Computed values

crystal & space group & system & method & remark & highest-frequency Γ mode without LO–TO splitting [cm^-1] \\
\hline
Ba2GeO4 & I4/mmm & -1% uniaxial strain along [001] & r2SCAN meta-GGA & without LO-TO splitting & 549 \\